DFT results

TlPdSe [Pnma] by r2SCAN meta-GGA → magnetization M 0.0 μ_B/atom
Sr₅Zn₆As₈ [C2/m] by r2SCAN meta-GGA → heat of formation -0.9 eV atom⁻¹
Mg₂TiN₂ [P3̄m1] by r²SCAN+rVV10 → calculated density 3.45 g cm⁻³, signed distance to the hull of all other phases (positive above) 77 meV per atom, cohesive energy Ec 4.86 eV atom⁻¹, total density of states (TDOS) at EF 0.32 per eV per atom
Sr₉Sn₃O₂ [P3̄m1] by r²SCAN+rVV10 → bulk modulus K 40 GPa
VNi4Ge [C2/m] by r2SCAN meta-GGA → atomic volume 11 Å3/atom
BaSrO2 [R-3m] by r2SCAN meta-GGA → Wulff shape elongation 1.007, Wulff shape flatness 1, proportion of the equilibrium particle surface occupied by the dominant facet type 100 %, average surface energy γ_avg of the Wulff particle 0.47 J m⁻², energy of formation of a 5 nm nanocrystal -2.760 eV atom⁻¹, sphericity (Wulff construction) 0.81
Cr₃AlC₂ MAX phase by DFT (PBEsol) → bulk modulus K 215 GPa
Mg₇Hg₄Zn₄SnS₁₆ [I4̄] by r²SCANh → heat of formation -1.0 eV atom⁻¹
Ba₃Sc₂O₇ [I4/mmm] by r2SCAN meta-GGA → atomic volume 16 Å3/atom
ScNi₆Ge₄(0001) [R3̄m] by r2SCAN meta-GGA (remark: on (0001), C next to Ni, O to Ge, Ni and Sc) → energy of dissociatively adsorbed CO₂ with adjacent fragments, using the r²SCAN functional -0.57 eV
Zn₂Sn₂Sb₃As [C2], Al on the Sn site by the study of a defect (r²SCAN+rVV10, against HSE06's band edges) → defect formation energy (DFE) with EF at the center of the band gap, under defect-favoring growth conditions 0.28 eV
CaPbTe₂ [R3̄m] by r²SCAN+rVV10 → hydrogenic donor binding energy 6.1 meV, orbit radius of a donor electron in the hydrogenic model 42.0 Å, static permittivity εs in the screened Coulomb potential of a point charge 27.5
PtPb₂(110) [I4/mcm] by r2SCAN meta-GGA → surface energy σ 0.4 J m⁻²
Rb₂Cd₂O₃ [P2₁/c] by r2SCAN meta-GGA → shear elastic modulus 18 GPa, Young's modulus of elasticity 48 GPa
quadruple perovskite NaCu₃Ru₄O₁₂ by r2SCAN meta-GGA → calculated density 6.69 g cm⁻³, signed distance to the hull of all other phases (positive above) -6 meV per atom, cohesive energy Ec 4.73 eV atom⁻¹, total density of states (TDOS) at EF 0.25 per eV per atom
LaAg₄Ga₂ [Cmmm] by r2SCAN meta-GGA → magnetization M 0.0 μ_B/atom
Sc₁₅MoC₈ [P3m1] by r2SCAN meta-GGA → shear elastic modulus 37 GPa, Young's modulus of elasticity 97 GPa
Rb₂Ca₂O₃ [P2₁/c] by HSE06 hybrid DFT → magnetization M 0.0 μ_B/atom
As₂OS₂ [P4/nmm] by r²SCAN+rVV10 → magnetization M 0.0 μ_B/atom
Sr₃AlAs₃ [Cmce] by r2SCAN meta-GGA → bulk modulus K 46 GPa
HfTi₂C(010) [Cmmm] by r2SCAN meta-GGA → WF 3.2 eV
YNi₄Si [Cmmm] by r2SCAN meta-GGA → calculated density 7.32 g cm⁻³, signed distance to the hull of all other phases (positive above) -55 meV per atom, cohesive energy Ec 5.15 eV atom⁻¹, total density of states (TDOS) at EF 0.59 per eV per atom
Bi₃SbSe₆ [P2₁/m] by r²SCAN+D4 → calculated density 6.88 g cm⁻³, signed distance to the hull of all other phases (positive above) 22 meV per atom
Sm₂Mn₁₂P₇ [P6̄] by r2SCAN meta-GGA → bulk modulus K 89 GPa